DFT results

With r2SCAN, we obtain for cubic silicon carbide (F-43m) (shear plane (001), shear direction [100], remaining stresses zero) a stiffness of the softest long-wavelength acoustic mode at a shear strain of 35% of 7.9 GPa. With HSE06, we obtain for a complex of a Be-on-Ga substitution and H in an interstitial position in β-gallium oxide (most favourable atomic arrangement for each defect charge) (remark: not checked against measurements) a donor level (+1/0) above Ev of 0.58 eV, a rate of change with pressure of ET − EV for the (+1/0) level of -13 meV/GPa and a rate of change with pressure of EC − ET for the (+1/0) level of 59 meV/GPa. With harmonic transition-state theory on rev-vdW-DF2, we obtain for the reaction PH3* → PH2* + H* on Si-terminated Mo5Si3(110) (remark: this method missed its lab check on barriers) a decadic logarithm of the forward rate coefficient in s⁻¹ at 200 °C of 12.8, a decadic logarithm of the forward rate coefficient in s⁻¹ at 300 °C of 12.8, a decadic logarithm of the forward rate coefficient in s⁻¹ at 400 °C of 12.8, a log10 of the reverse reaction rate per site in s⁻¹ at unit coverages and 300 °C of 4.4 and a common logarithm of the reaction probability per molecule striking the surface from the gas at 300 °C of 0.0. With r2SCAN, we obtain for an O atom (bonded to 4 In; 3.61 Å from the defect) at an O vacancy holding one H (charge -1; as H on metal; the missing O was bonded to 2 In and 2 Zn; nearest metals In at 1.7 Å, In at 2.0 Å, Zn at 2.3 Å, Zn at 2.9 Å and Ga at 3.6 Å) in amorphous In-Ga-Zn oxide (In:Ga:Zn = 5:1:3) (remark: such values missed their lab check; a learned potential made the glass; it may ionize in a larger cell; metals trap two of the electrons, and in HSE06 such forms are almost never as stable as charge +1; the sign means little, as η is near 1) a ¹⁷O quadrupole coupling C_Q (eQV_zz/h) of 2.20 MHz and a quadrupolar asymmetry of 0.95. Calculations on a complex of a Na-on-Ca substitution and H in an interstitial position in cubic calcium fluoride (Fm-3m) (charge 0, C2v symmetry, local vibrational mode: the 2nd highest of 4, a bend or wag of H across its bonds to F and F) with RPBE at r2SCAN's lattice yield a ν_harm of 1503 cm-1. Calculations on the reaction HI* → H* + I* on Mo(110) precovered with 1.7 PhEt per nm² (1.75 nm² cell, PhEt: ethylbenzene) with optB88-vdW//rev-vdW-DF2 (remark: the same calculation in rev-vdW-DF2 missed its lab check on clean surfaces' barriers; the search may have missed a lower arrangement of the layer; the saddle is mainly another motion than the bond's breaking) yield a forward barrier Ea,fwd, referenced to the adsorbed reactant of 0.03 eV and an Ea of the reverse step, with the products adsorbed apart as the reference of 2.56 eV. Calculations on a complex of an As antisite on the Ga site and a B-on-Ga substitution in gallium arsenide (charge +1, spin 1/2, about Cs symmetry, nucleus: As with 1 B at 2.13 Å, 2 Ga at 2.51 Å and 1 As at 2.65 Å, with the most spin) with HSE06 (remark: the isotropic part lacks core polarization; in a test radical the isotropic part was over 25% off the all-electron value) yield an isotropic part of the ⁷⁵As hyperfine interaction of 311 MHz and a ⁷⁵As dipolar hyperfine coupling A_dip (A∥ = A_iso + 2A_dip) of 94.6 MHz. Calculations on C migration by the interstitial mechanism in Pd2Si (P-62m) with RPBE on rescaled r2SCAN geometries (remark: not checked against measurements; one hop wasn't confirmed by a DFT saddle, so a barrier may be higher) yield a migration energy Em along [001] excluding zero-point energy of 1.18 eV and a migration energy Em along [001] including r2SCAN ZPE of 1.19 eV. Calculations on AlN (wurtzite), Y content 8.33% of cation sites ((0001) film, -3% biaxial strain, Al44Y4N48 SQS cell, homogeneous polarization switching via the h-BN-like structure) with PBEsol (remark: not checked against measurements) yield a ferroelectric switching barrier of 602.9 meV per formula unit and a relative energy of the reversed state (initial state = 0, dopants not redistributed) of 0.6 meV per formula unit. Calculations on an In-on-Sn substitution in rutile tin dioxide (charge +1, spin 1, about C2v symmetry, nucleus: Sn with 6 O at 2.05 to 2.08 Å, 4.79 Å from the atom with the most spin, mean of 4 alike) with r2SCAN on HSE06 geometries (remark: the isotropic part lacks core polarization) yield an a_iso(¹¹⁹Sn) of 15.4 MHz and an anisotropic part (A∥ − a)/2 of the ¹¹⁹Sn hyperfine interaction of -0.29 MHz. Calculations on the reaction Si-O + CH3OH → Si-OCH3 + H-O of one molecule with one Si-O bond in Si32C16O48H32 supercell representing OSG (SiCOH) with one CH2 bridge per three oxygen bridges (precursor state, intact molecule beside a representative 1.62 Å bond in a 128° Si–O–Si bridge, target Si bound to 4 O, departing O to 2 Si) with r2SCAN+rVV10 (remark: the glass is a bond-switching model) yield a Bader effective charge of the Si being attacked of 3.27 e, a Bader charge q(O) of the leaving atom of -1.64 e, a Bader charge on the O atom of the molecule of -1.19 e and a net Bader charge on the transferring H of 0.62 e. With PBEsol, we obtain for the anatase polymorph of TiO2 with 3 Sb and 1 Li incorporated substitutionally at Ti sites for every 16 formula units (most stable of the configurations tested, unstressed, C2 space group, axes in the ideal anatase setting with a ≤ b) (remark: the same calculation in r2SCAN+rVV10 missed its lab check) a soft phonon frequency for polarization along a of 258 cm-1, a soft-mode wavenumber along b of 258 cm-1, a polar soft-mode frequency ωSM along c of 321 cm-1, a fraction of the a-axis ionic permittivity due to the soft mode of 0.12, a relative weight of the soft mode in the phonon part of the permittivity (E ∥ b) of 0.12 and a ratio of the soft-mode dielectric strength to the ionic permittivity along c of 0.15.